Mn₂AlSi₂ (space group C2/m)
functional: DFT-r2SCAN
maximum on-site magnetic moment: 2.89 Bohr magnetons
magnetization: 0.00 T
abs((N_↑ − N_↓)/(N_↑ + N_↓)) at EF: 0.00 %
FM stabilisation energy against the most favourable competing order: -72 meV per magnetic atom